DFT results

Compound & Space group & Case & Theory & Remark & Calculated band gap [eV] & measured \\
\hline
ordered Mg0.25Zn1.75SO & Cm, monoclinic & - & PBEsol+D3(BJ) & - & 1.00 & - \\
MgCd3Se4 & P-43m & - & DFT-r2SCAN & - & 1.56 & - \\
V-Mn compound V2Mn & I4/mmm, tetragonal & -0.5% isotropic strain within the (110) plane & DFT-HSE06 & - & 0.00 & - \\
chalcopyrite copper gallium telluride & I-42d, tetragonal & +1% uniaxial deformation along [100] & HISS+SOC & - & 1.53 & unstrained CuGaTe2 (chalcopyrite, I-42d): band gap = 1.24 eV \\
TlSbF4 & C2, monoclinic & -1% isotropic strain within the (001) plane & DFT-PBEsol & doubtful: it relaxed to a cell whose proportions differ from the given one's by over 8% & 4.02 & - \\
InAl4Sb5 & Imm2 & - & DFT-HSE06 & - & 1.62 & - \\
ScYCSe & P6_3mc, hexagonal & - & DFT-HSE06 & doubtful & 0.38 & - \\
SnHfGe2O8 & Pmmm, orthorhombic & - & DFT-HSE06 & - & 3.21 & - \\
Co-V compound CoV & Pm-3m, cubic & - & DFT-HSE06 & - & 0.00 & - \\
Ga3PAs2 & Cmc2_1, orthorhombic & - & r2SCAN+SOC & - & 1.21 & - \\
RhAg & P-3m1 & on the lattice of RhPd & vdW-DF3-opt1 & - & 0.00 & - \\
ordered GaP0.6Sb0.4 & I-4m2, tetragonal & with the lattice vectors of Al5P3Sb2 & DFT-HSE06 & - & 1.00 & - \\
ScSbFe2O6 & R3, rhombohedral & with the lattice vectors of ScSbNi2O6 & optB86b-vdW & - & 0.00 & - \\
ordered Hf2In0.5Ga0.5 & C2/m, monoclinic & with the lattice vectors of Ti4InGa & DFT-HSE06 & - & 0.00 & - \\
GaCu2BS4 & I-4, tetragonal & - & DFT-r2SCAN & - & 2.20 & - \\
Cs2SeF2Cl4 & I4/mmm, tetragonal & +0.75% uniaxial deformation along [110] & DD-RSH-CAM & - & 4.90 & - \\
SnCl2 & P212121 & on the lattice of GeCl2 & DFT (LDA) & - & 2.47 & unstrained SnCl2 (Pnma): band gap = 3.9 eV \\
NaTl2GaF6 & P-3m1 & - & DFT-PBEsol & - & 4.69 & - \\
ordered Cd0.5Hg0.5Se0.5Te0.5 & R3m, rhombohedral & - & DFT-HSE06 & - & 0.19 & - \\
MgGePAs & I2_12_12_1, orthorhombic & - & GLLB-SC & - & 2.25 & - \\
ordered Ge0.375Si0.625 & P-4m2, tetragonal & +1.2% isotropic strain within the (110) plane & HSE12s & - & 0.87 & - \\
ordered Ga0.6In0.4As0.8Sb0.2 & R3m, rhombohedral & - & DFT-HSE06 & - & 0.00 & - \\
ordered Sc0.75Ga0.25N & Pmmm, orthorhombic & +0.8% isotropic strain within the (010) plane & DFT-HSE06 & - & 1.58 & - \\
ordered Rb0.5K0.5ZnF3 & Fm-3m, cubic & - & DD-RSH-CAM & - & 10.38 & - \\